H3PO4-mediated Si–O bond scission in the SiO2 model cluster Si(OH)2F-OSi(OH)3 in water, microsolvated with 1 extra H2O, 1 mol·L⁻¹ etchant, associative (via adduct); B3LYP-D4/C-PCM (remark: this method missed its lab check); Gibbs free energy increase at 25 °C between the two points that define the ωB97M-V barrier: 44.5 kJ mol⁻¹